Co1 H3 Y1 (Cmcm) by DFT (r2SCAN) => net moment 0.00 μB/atom
Ga1 Ge1 Mn6 (I-4m2) by DFT (r2SCAN) => net moment 0.00 μB/atom
La1 Ni1 P1 (P-6m2) by DFT (r2SCAN) => net moment 0.00 μB/atom
Ba2ZnBiN (P21/m) by r2SCAN+rVV10 => shear modulus 11.2 GPa, Young's modulus 26.9 GPa
Cd1 Pb1 Te4 Tl2 (I-42m) by HSEsol => energy of formation -0.28 eV/atom
Ti2VC2 (C2/c) by DFT (r2SCAN) => net moment 0.00 μB/atom
Bi1 I1 Ra2 (Amm2) by r2SCAN+rVV10 => energy of formation -1.35 eV/atom
iron tetrapolyvanadate (C2/m) by r2SCAN+U => calculated band gap 1.88 eV
La1 Lu1 S3 (Cmcm), gap: HSE06, wavelength: 589, thickness: 500 by PBE with spin-orbit coupling, by independent particles and with the shift to HSE06's gap => electronic permittivity by independent particles with spin-orbit coupling 6.93
WNiP (P-62m) by DFT (r2SCAN) => bulk modulus 272 GPa
Cl7 Gd2 (P1) by hybrid DFT (HSE06) => calculated band gap 2.24 eV
Cs2 F6 In1 Tl1 (Fm-3m) by r2SCAN+rVV10 => volume 20.6 Å³/atom
Ca1 Sr2 (P-3m1) by isotropic Eliashberg theory in PBEsol => superconducting temperature by isotropic Eliashberg theory 0.0 K
MgVO3 (P-1) by r2SCAN+U => energy of formation -2.73 eV/atom
Gd1 Mg4 Pd5 (P4/m) by DFT (r2SCAN) => largest atomic moment 7.06 μB, magnetisation 0.00 T, size of the spin polarisation at Fermi level 0.0 %, lead of parallel spins over the best other order -3 meV per magnetic atom
As1 Bi1 O1 Ra4 (P4/nmm) by DFT (r2SCAN) => energy of formation -1.57 eV/atom